* V_W on the Si-terminated C11b WSi2(112) surface, top atoms shifted to the lowest form found in the cut's own cell: r²SCAN (remark: not checked against measurements; its lowest form is Si vacancy plus W vacancy plus Si adatom; a lower path may exist; may depend on the cell's size; this form of the face wouldn't be stable in equilibrium; an unusually large prefactor, for which the harmonic approximation is untested) Vineyard attempt frequency (across [11-1]) 3600 THz